DFT results

Formula  Space group  System  Theory  Remark  Result
quartz (SiO₂)  P3₂21, trigonal  S(O)–Oᵢ complex, charge 0, C1 symmetry, local vibrational mode: the only one, mainly a stretch of Si-O, in a phonon gap  RPBE at r²SCAN's lattice  its lab check passed, but had no case like this  harmonic vibrational frequency 915 cm-1
tetragonal PbTiO₃(001) film (space group P4mm) between two short-circuited RuO₂-terminated SrRuO₃(001) electrodes  -  17 cation planes thick, ending in PbO, cubic perovskite SrRuO3 strained to fit the film, abrupt single-domain model, with Ba in place of all the outermost cations at its top interface, polarized away from the top interface  spin-polarized r²SCAN+rVV10 on geometries relaxed without spin  the same calculation in HSE06 missed its lab check; sensitive to spin; a band edge is near the Fermi level in r2SCAN+rVV10, so carriers may spill into the film  conduction-band offset from the electrode Fermi level (P away from the interface) 1.47 eV; φBn at the interface where P points from the film into the electrode 0.14 eV; depth of the valence-band maximum below the electrode Fermi level (P away from the interface) 0.49 eV; hole injection barrier at the electrode to which the polarization points 1.82 eV
bare W(110)  -  MoF6 adsorbed on a full inhibitor layer of acetic acid (bound by AcOH → C2H3O2* + ½ H2; 7.4 per nm²), less one molecule per cell,, 1.48 nm² cell  transition-state theory on r²SCAN+rVV10  not checked against measurements; each molecule is taken to wait as the bound ion; the adsorbed precursor is ionized, so this holds only at about one per cell; with estimated vibrations  Ea(molecular desorption, 400 °C) in the Arrhenius rate law 1.84 eV; log10 of the pre-exponential factor for molecular desorption in s⁻¹ at 400 °C 15.3; log10 of the rate constant for non-dissociative desorption in s⁻¹ at 250 °C -2.5; log10 of the rate constant for non-dissociative desorption in s⁻¹ at 400 °C 1.5; log10 of the rate constant for non-dissociative desorption in s⁻¹ at 550 °C 4.0
Lu-doped wurtzite GaN with Lu on 50% of cation sites  -  unstressed, disorder represented by a single Ga₂₄Lu₂₄N₄₈ quasirandom cell  PBEsol  not checked against measurements  kt2 (electromechanical coupling) 21.4 %
Ti-doped wurtzite GaN with Ti on 18.8% of cation sites and charge-compensating vacancies on 6.25% of cation sites  -  fully relaxed, single Ga₃₆Ti₉N₄₈ SQS, single domain  PBEsol  not checked against measurements  second-order elastic constant C11 277 GPa; second-order elastic constant C12 122 GPa; second-order elastic constant C13 95 GPa; second-order elastic constant C33 279 GPa; second-order elastic constant C44 74 GPa
Si(111), with one Cl on each top Si atom  -  etch step (*Si)3SiCl + H2O(g) + H2O(g) → (*Si)3Si(OH) + HCl(g) + H2O(g) (H2O replacing Cl, with a second H2O as the proton's relay), 1.15 nm² cell  HSE06-D3(BJ)//r²SCAN+rVV10  r2SCAN+rVV10 missed its lab check on barriers  activation energy from the adsorbed state 0.95 eV; transition-state energy relative to the separated reactants 0.51 eV; reverse activation barrier relative to the adsorbed products 0.95 eV; effective barrier including desorption, defined as the largest rise from any state to a later state 1.02 eV
C54 TiGe₂  -  relaxed using the r2SCAN functional, a the shortest axis and c the longest  PBEsol  -  ⟨vF⟩ 6.72 ×10⁵ m/s
diamond-cubic Ge  -  v(Ge)–v(Ge) complex, at the measured lattice, charge -2, spin 1, about C2h symmetry, nucleus: Ge with 4 Ge at 2.45 to 2.49 Å, 2.49 Å from the atom with the most spin, mean of 4 alike  r²SCAN on HSE06 geometries  the ground state is unsure; probably depends on the cell's size  ∫(ρ↑ − ρ↓) dV over the atom's Voronoi cell 0.026 electrons
a-HfO₂-coated a-Al₂O₃  -  Hf atom (bonded to 7 O at 1.99 to 2.62 Å; 0.3 Å into the amorphous HfO2 from the interface) in a stack  r²SCAN ΔSCF on HSE06 geometries  atoms' shifts narrowly missed their lab check; one small model of the interface; the frozen core made Hf's shifts 21% too large in test molecules  Hf 4f binding energy shift relative to the average inside the amorphous HfO₂ 0.61 eV
hydroxylated wurtzite ZnO(0001), with 5.6 bridging OH per nm²  -  N atom (in C6H18N3Zr; bonded to 2 C and Zr) of the adsorbed product of the step O-H* + Zr(NMe2)4 → O-Zr(NMe2)3* + HNMe2, coverage 0.92 per nm²  PBEsol ΔSCF on r²SCAN+rVV10 geometries  its lab check passed, but had no case like this; the slab has an unscreened polarization field; the slab's own field lowers the top's lines by roughly 0.2 eV against the substrate's; the product may have lower forms  EB(N 1s) (adsorbate-free surface E_vac = 0, calibrated to one experimental line) 401.25 eV
unpassivated clean Al₀.₅Ga₀.₅As(110) surface  -  reaction AsH3(g) → AsH2* + H* (dissociative adsorption; AsH2 goes to the Ga atom and H to the As atom) at two bonded surface atoms (bare Ga and bare As), lateral cell area of 1.36 nm²  HSE06-D3(BJ)//r²SCAN+rVV10  not checked against measurements; one random arrangement of the alloy  E_ads before reaction (negative = bound) -0.84 eV; reaction energy ΔE, separated reactants → product -0.88 eV
bare tetragonal W2N(001), of the β-Mo2N type  -  reaction SiMe3(NMe2) → SiMe3* + NMe2* (SiMe3(NMe2) = (dimethylamino)trimethylsilane), 1.46 nm² cell, gas at 10 Pa  transition-state theory on r²SCAN+rVV10  this method missed its lab check on sticking probabilities; a lower path may exist; a structure isn't fully relaxed; the slab has a lower form; with estimated vibrations  log10 of the attempt frequency for reaction from the adsorbed state in s⁻¹ at 250 °C 12.2; lg(k/s⁻¹) for the reaction starting from the adsorbed state, 250 °C 4.7